[DFT-PBEsol] tetragonal BiTi2 [I4/mmm]: average DOS within approximately ±0.4 eV of the Fermi level = 1.243 states/eV per atom
[optPBE-vdW] T′-CuLa2O4: average DOS within approximately ±0.4 eV of the Fermi level = 0.233 states/eV per atom
[SOGGA] tetragonal PtNiNb2Si4 [P-4m2]: average DOS within approximately ±0.4 eV of the Fermi level = 0.521 states/eV per atom, excess enthalpy over a mechanical mixture of P4/nmm NbNiSi2 and P4/nmm NbPtSi2 = -22.47 meV/atom
[DFT-HSE06] YPtAg2 [I4/mmm], neutral Ag vacancy, 36-atom cell: average DOS within approximately ±0.4 eV of the Fermi level = 0.260 states/eV per atom
[GFN1-xTB (tight binding)] tetragonal NbSi7C8 [P-4m2], germanium-for-silicon substitution (Ge_{Si}) (site 3 of 3), 1 in 14: average DOS within approximately ±0.4 eV of the Fermi level = 0.342 states/eV per atom
[DFT-PBEsol] orthorhombic Mo2MgO5 [Cmcm], chlorine-for-oxygen substitution (Cl_{O}) (next to 1 Mg and 3 Mo), 1 in 30 (remark: doubtful: the cells may differ in a second way, such as a distortion that only some of them made, so their differences needn't come from the stated change): average DOS within approximately ±0.4 eV of the Fermi level = 0.371 states/eV per atom
[OFR2] KTiF2Cl2 [P4/mmm], neutral K interstitial, 24-atom cell: average DOS within approximately ±0.4 eV of the Fermi level = 0.324 states/eV per atom, electron spin polarization in an energy window around EF = 99.34 %, cell spin magnetic moment = 5 Bohr magnetons, maximum site-projected spin moment = 1.092 Bohr magnetons
[BLYP] rhombohedral GaIrFe6 [R-3m], cadmium-for-gallium substitution (Cd_{Ga}), 1 in 4: average DOS within approximately ±0.4 eV of the Fermi level = 0.891 states/eV per atom, electron spin polarization in an energy window around EF = -17.96 %, cell spin magnetic moment = 59.08 Bohr magnetons, maximum site-projected spin moment = 2.469 Bohr magnetons